At the DFT (r2SCAN) level, an excess Rh atom in borophosphosilicate glass with B/Si = 3/14 and P/Si = 2/14 (charge +1, mean over cells' lowest sites) (remark: this method missed its lab check; the glass is a bond-switching model) shows a shortest interatomic distance from Rh of 2.21 angstrom.

According to DFT-PBEsol, Rh on Pt's site at the 1/2⟨110⟩ 60° dislocation in Pt (Fm-3m) (Burgers vector 1/2⟨110⟩, line along ⟨110⟩, glide plane (111), one defect per 8.3 Å of line) has a shortest interatomic distance to Rh in the bulk crystal of 2.75 angstrom and a q_Löwdin(Rh), bulk of 0.11 e.

According to DFT (r2SCAN), Rh interstitial in a-TiSi$_{2}$O$_{6}$ (charge +2, mean over cells' lowest sites) (remark: this method missed its lab check; a learned potential made the glass) has a shortest interatomic distance from Rh of 1.99 angstrom.